Simulation summary

According to DFT-HSE06, PbSn4Te5 (space group I4/mmm) has a calculated least direct gap of 0.35 eV and a calculated band gap with spin-orbit coupling of 0.06 eV.

According to the study of doping limits (r2SCAN, against HSE06's band edges), Cd3BeSe4 (space group I-42m) has a n-type doping limit below the conduction-band bottom of -0.49 eV, a p-type doping limit above the valence-band top of -0.21 eV and a higher doping limit of -0.21 eV.

At the DFT-r2SCAN level, the (20-1) PrZnAl surface (space group C2/m) shows a surface energy of 0.9 J/m².

At the DFT-r2SCAN level, CoIr2 (space group Immm) shows a density of 18.64 g/cm³, an energy above competing phases of 47 meV/atom, a cohesive energy of 6.28 eV/atom and a states at Fermi level of 1.11 per eV per atom.

According to DFT-HSE06, TlNbTeO6 (space group Ima2) has a calculated band gap of 4.1 eV.

According to r2SCAN+rVV10, MgHg12 (space group Im-3) has a shear modulus of 2 GPa and a Young's modulus of 6 GPa.

According to DFT-PBEsol, Zr4AlC3 (space group P63/mmc) has a net moment of 0.0 μB per atom.

At the HSEsol level, Ag16In15GaSe16S16 (space group C2) shows a net moment of 0.0 μB per atom.

According to r2SCAN, from the Fermi surface, YCuSi (space group P63/mmc) has a mean plasma frequency of 2.85 eV.

According to DFT-r2SCAN, CsMo6Se7 (space group R-3) has a density of 6.09 g/cm³, an energy above competing phases of 8 meV/atom, a cohesive energy of 4.48 eV/atom and a states at Fermi level of 0.38 per eV per atom. Experimentally, it has a density of 6.33 g/cm³ (X-ray density from lattice parameters).

According to r2SCAN+rVV10, averaged at 300 K, sodium cadmium sulfate (space group C2/c) has a mean hole mass of 3.22 mₑ.

According to r2SCAN+rVV10, BeHfTe (space group P63/mmc) has a mean surface energy of the equilibrium shape of 0.53 J/m², a share of the equilibrium shape on its main form of face of 60 %, a flatness of the equilibrium shape of 3.15, an elongation of the equilibrium shape of 1, a sphericity of the equilibrium shape of 0.74 and a formation energy of a 5 nm particle of -0.379 eV per atom.

According to r2SCAN+rVV10, the (10-1) surface of CaY2Te4 (space group P2/m) has a surface energy of 0.5 J/m².

At the r2SCAN with the RPA's correction level, a neutral platinum vacancy in L12 YPt3 shows an energy of a vacancy of Pt with the RPA's correction of 1.81 eV.

At the DFT-r2SCAN level, K16Na16(TeSeO2)(TeO3)15 (space group P1) shows a net moment of 0.0 μB per atom.

According to DFT-r2SCAN, a neutral oxygen vacancy in Ba3Ti3O6(BO3)2 (space group P-62m) has a change of the net moment by a vacancy of 0.00 μB.

At the DFT-r2SCAN level, the (11-22) La5Sn3C surface (space group P63/mcm) shows a work function of 3.1 eV.

At the r2SCAN0 level, Ba7CdAl16O32 (space group P1) shows a volume of 14 Å³ per atom.

According to r2SCAN+rVV10, ZnBeO2 (space group Pna21) has a bulk modulus of 187 GPa.

According to DFT-r2SCAN, the (010) LaAu surface (space group Cmcm) (remark: on (010), with the saddle 0.04 eV below the gas) has a barrier to splitting gaseous NH3 in r2SCAN of 0.00 eV.

At the DFT-r2SCAN level, the (10-1) BaCa15Ge16O48 surface (space group Cm) shows a surface energy of 1.3 J/m².

According to DFT-r2SCAN, KMgSb (space group P4/nmm) has an energy of the cheapest swap of two unlike atoms of 3.04 eV.

At the r2SCAN+rVV10 level, LiAcBi (space group P-6m2) shows a volume of 30 Å³ per atom.

At the DFT-r2SCAN level, Zr3Ge2 (space group P4/mbm) shows a density of 7.14 g/cm³, an energy above competing phases of -3 meV/atom, a cohesive energy of 5.86 eV/atom and a states at Fermi level of 0.76 per eV per atom.

At the a learned potential (on structures that it relaxed and DFT didn't) level, α-iron(III) oxide (ion: Cu, by: interstitial, directions: 1) shows a migration barrier for interstitial Cu along the easiest path, by a learned potential of 1.739 eV.

According to DFT-r2SCAN, SrPd2Al (space group Pmmn) (face: (0 0 1)) has a surface energy of the lowest termination of (001) of 0.45 J/m² and a work function of the lowest termination of (001) of 2.79 eV.

At the DFT-r2SCAN level, Ag8GaAl2 (space group C2/m) shows a density of 8.91 g/cm³, an energy above competing phases of 38 meV/atom, a cohesive energy of 3.02 eV/atom and a states at Fermi level of 0.28 per eV per atom.

According to r2SCAN+rVV10, HfTaSe4 (space group C2/m) has an exfoliation energy of 21.1 meV/Å² and an exfoliation energy without the dispersion term of 4.41 meV/Å².

At the r2SCAN+rVV10 level, strontium orthotellurate (space group P21/c) shows a density of 5.48 g/cm³, an energy above competing phases of 11 meV/atom and a cohesive energy of 5.17 eV/atom.

According to DFT-r2SCAN, α-silver antimony sulfide (space group C2/c) has an electronic permittivity by r2SCAN of 8.27.

According to r2SCAN+rVV10, KAsBr4 (space group C2/c) has a density of 3.73 g/cm³, an energy above competing phases of 33 meV/atom and a cohesive energy of 2.61 eV/atom.

At the DFT-r2SCAN level, the (112) Zr5Hg2In surface (space group I4/mmm) shows a surface energy of 1.7 J/m².